Calculated properties

Task: estimate the RPBE result for an Al vacancy next to the N interstitial in Al$_{3}$Ti (titanium trialuminide) in I4/mmm (vacancy on the 4d Al site, D022 structure) (remark: not checked against measurements).
Answer: formation energy relative to that of N's most stable site (extreme Al-rich limit, where a native defect costs no energy) 1.77 eV, formation energy relative to that of N's most stable site (extreme Ti-rich limit, where a native defect costs no energy) 1.17 eV and formation energy relative to that of N's most stable site (chemical potentials midway between their two extremes) 1.47 eV

Q: What does PBEsol give for a Mo vacancy next to the N interstitial in Mo$_{5}$Si$_{3}$ (pentamolybdenum trisilicide) in I4/mcm (vacancy on the 16k Mo site, in a hole beside the vacant site) (remark: not checked against measurements)?
A: The formation energy relative to that of N's most stable site (extreme Mo-rich limit, where a native defect costs no energy) is 1.90 eV, the formation energy relative to that of N's most stable site (extreme Si-rich limit, where a native defect costs no energy) is 0.72 eV and the formation energy relative to that of N's most stable site (chemical potentials midway between their two extremes) is 1.14 eV.

Q: What does PBEsol give for a Ti vacancy next to the N interstitial in Ti$_{5}$Si$_{3}$ (pentatitanium trisilicide) in P6$_{3}$/mcm (vacancy on the 4d Ti site) (remark: not checked against measurements; a lower pair with a displaced host atom isn't counted; only metastable, as the same atoms are lower as a pair)?
A: The formation energy relative to that of N's most stable site (extreme Ti-rich limit, where a native defect costs no energy) is 7.16 eV, the formation energy relative to that of N's most stable site (extreme Si-rich limit, where a native defect costs no energy) is 5.74 eV and the formation energy relative to that of N's most stable site (chemical potentials midway between their two extremes) is 6.45 eV.

Task: estimate the PBEsol result for a Zr vacancy next to the N interstitial in ZrAl in Cmcm (remark: not checked against measurements; only metastable, as the same atoms are lower as a pair).
Answer: formation energy relative to that of N's most stable site (extreme Zr-rich limit, where a native defect costs no energy) 3.82 eV, formation energy relative to that of N's most stable site (extreme Al-rich limit, where a native defect costs no energy) 2.68 eV and formation energy relative to that of N's most stable site (chemical potentials midway between their two extremes) 3.25 eV